Computed values

| crystal | case | theory | mean C–Al distance (defect C to 2 Al neighbours) [Å] |
|---|---|---|---|
| alpha-aluminum oxide | C substituting for O, C2 geometry, q = -1 | RPBE at r2SCAN's lattice | 1.875 |